Simulation summary

Formula	Space group	Functional	Remark	K_0 [GPa]	experiment
GaGe11	#8	PET-MAD-S 1.6 (machine-learned potential)	doubtful: it relaxed to a cell whose proportions differ from the given one's by over 8%	60	-
ReSSe	#186	PBE+D3(BJ)	-	56	-
InP	#194	PBE+D3(BJ)	-	80	InP (F-43m): bulk modulus 72.47 GPa
L10 NiFe	-	MACE-MPA-0 (machine-learned potential)	-	180	-
BiPTe2	#156	PBE+D3(BJ)	-	50	-
hexagonal-diamond Ge	-	LDA	-	68	Ge (Fd-3m): bulk modulus 77 GPa (experimental reference value)
ZrPI	P3m1	vdW-DF2	-	26	-
Au2ScGaS4	#164	r2SCAN+D3(BJ)	-	78	-